| formula | system | theory | remark | lower bound on the uptake rate on Mo(110) relative to that on SiO₂ at 250 °C, as log10 | upper limit of log10 of the uptake rate on Mo(110) over that on SiO₂ at 250 °C |
|---|---|---|---|---|---|
| bare Mo(110) vs. a-SiO₂ (4.1 OH/nm²) | initial uptake of Mo(C6H6)2 after the inhibitor (dimethylamino)trimethylsilane (100 Pa; a layer with a one-molecule gap in each cell wherever it stays), precursor at 10 Pa | transition-state theory on rev-vdW-DF2//r2SCAN+rVV10 (no better than guessing on published processes) | this method missed its lab check on sticking probabilities; first steps on ideal surfaces, not a film's selectivity; one patch of a glass that a learned potential made; the limits are for a further step that takes 1 s or no time; the slab has a lower form; this approach missed its lab check on selectivity; uptake on Mo(110) may be too high; uptake on SiO2 is rough | 19.5 | 20.7 |